| Crystal | Space group | Case | Method | Calculated band gap [eV] | experiment |
|---|---|---|---|---|---|
| cubic TiAl3 | - | +1.5% equibiaxial strain in (001), other strain components zero | WC | 0.00 | unstrained TiAl3 (phase not stated): band gap 0 eV (metallic, no gap) |
| C28H14Cl2N4 | P-1 | - | GLLB-SC | 0.20 | - |
| Cr2 Mn1 O8 Zr1 | Cm | - | DFT (r2SCAN) | 0.21 | - |
| Cr2 Pd1 Te4 | C2/m | in the unit cell of PdTi2Te4 | rMS-RPBEl | 0.00 | - |